Computed values

Crystal  Space group  Case  Method  Result
ordered KCl0.75Br0.25  R-3m  under biaxial strain of +3% in the (0001) plane  r2SCAN  conduction-band effective mass 0.44 mₑ
HfZrTi2NbN5  Imm2  -  PBEsol  mean atomic volume 11 A^3/atom
Pd7Ge2Si2  P3m1  constrained to the Ni7Ge2Si2 lattice  r2SCAN  density of states N(E) averaged over approximately EF ± 0.4 eV 0.315 states/eV per atom
Ti2NiSi  I-4m2  -  PET-OMat-S (machine-learned potential)  single-crystal elastic constant C11 81.54 GPa; single-crystal elastic constant C12 282.2 GPa; single-crystal elastic constant C13 91.72 GPa; single-crystal elastic constant C33 215.6 GPa; single-crystal elastic constant C44 44.16 GPa